Simulation summary

Crystal  Symmetry  System  Theory  Remark  Result
Mo₃W₂Nb₃  Immm, #71  biaxially strained by +2% in the (001) plane, cell otherwise fixed  PBEsol  -  electronic DOS in a window of about ±0.2 eV centered on the Fermi energy 0.483 states/eV per atom; strain energy 22.16 meV atom⁻¹; average in-plane stress (σ_xx + σ_yy)/2 (tensile > 0) 10.40 GPa
Ni2AgAl5  Imm2  -  AM05  -  electronic DOS in a window of about ±0.2 eV centered on the Fermi energy 0.425 states/eV per atom
SnHf₂O  Cc, #9  -  optB86b-vdW  -  electronic DOS in a window of about ±0.2 eV centered on the Fermi energy 0.283 states/eV per atom
CoCr2Se4  C2/m  +1.5% biaxial strain in the (001) plane  LDA  doubtful  electronic DOS in a window of about ±0.2 eV centered on the Fermi energy 0.825 states/eV per atom; spin polarization around the Fermi energy 23.10 %; maximum spin magnetic moment on a single atom 2.521 μ_B